- monoclinic ordered BeSnAs1.5P0.5 in C2: r²SCAN shifted to the HSE06 gap refractive index at 589 nm for light polarized at 11° to a 3.72, b-axis refractive index at 589 nm 3.95, refractive index (589 nm, 15° from c) 3.98
- Tm2MoSbO8 in Cmmm: r²SCAN+U shifted to the HSE06 gap real part of the refractive index for E ∥ a at 589 nm 2.40, b-axis refractive index at 589 nm 2.05, real part of the refractive index for E ∥ c at 589 nm 2.34
- rhombohedral Cs2Ti2S9 in R3: r²SCAN+rVV10 shifted to the HSE06 gap no(589 nm) 2.46, real part of the refractive index for E ∥ c at 589 nm 2.96
- tetragonal RaCuSi2O6 in I4/mmm: r²SCAN shifted to the HSE06 gap no(589 nm) 1.71, real part of the refractive index for E ∥ c at 589 nm 1.66
- tetragonal RbLaSi(CN2)4 in I-4: r²SCAN shifted to the HSE06 gap no(589 nm) 1.88, real part of the refractive index for E ∥ c at 589 nm 1.63
- Na3OsCl8 in C222: r²SCAN+rVV10 shifted to the HSE06 gap real part of the refractive index for E ∥ a at 589 nm 2.04, b-axis refractive index at 589 nm 2.20, real part of the refractive index for E ∥ c at 589 nm 1.36
- monoclinic ordered NbRuSb0.5As0.5 in Pm: r²SCAN shifted to the HSE06 gap b-axis refractive index at 589 nm 5.62, refractive index at 589 nm for light polarized at 16° to a 5.63, refractive index (589 nm, 35° from c) 5.67
- monoclinic GeTaF7 in P21: r²SCAN+rVV10 shifted to the HSE06 gap real part of the refractive index for E ∥ c at 589 nm 1.69, b-axis refractive index at 589 nm 1.70, RI (589 nm, ⊥ bc plane) 1.71
- monoclinic CoMn2SiO4 in Cm: r²SCAN+U shifted to the HSE06 gap refractive index at 589 nm for light polarized at 4° to a 2.03, b-axis refractive index at 589 nm 2.56, refractive index (589 nm, nearly ⊥ ab plane) 2.90
- trigonal NaTlMoBr6 in P-31c: r²SCAN+U+rVV10 shifted to the HSE06 gap no(589 nm) 2.32, real part of the refractive index for E ∥ c at 589 nm 2.24
- tetragonal Ba8P5At in I-4: r²SCAN+rVV10 shifted to the HSE06 gap no(589 nm) 3.58, real part of the refractive index for E ∥ c at 589 nm 3.54
- tetragonal Rb2GeBr2F4 in I4/mmm: r²SCAN+rVV10 shifted to the HSE06 gap no(589 nm) 1.54, real part of the refractive index for E ∥ c at 589 nm 1.65
- monoclinic K2HgReCl8 in P2/m: r²SCAN+rVV10 shifted to the HSE06 gap refractive index (589 nm, 30° from c) 1.78, b-axis refractive index at 589 nm 1.86, refractive index at 589 nm for light polarized at 36° to a 1.89
- trigonal LiTlTiF6 in P312: r²SCAN shifted to the HSE06 gap no(589 nm) 1.63, real part of the refractive index for E ∥ c at 589 nm 1.65
- Li3Y3ZrO8 in C222: r²SCAN shifted to the HSE06 gap real part of the refractive index for E ∥ a at 589 nm 1.87, b-axis refractive index at 589 nm 1.87, real part of the refractive index for E ∥ c at 589 nm 1.88
- triclinic RbMnSeCl6 in P1: r²SCAN+U+rVV10 shifted to the HSE06 gap refractive index (589 nm, 43° from c) 1.50, refractive index at 589 nm for light polarized at 35° to a 2.03, refractive index at 589 nm in a direction 32° from the b axis 2.15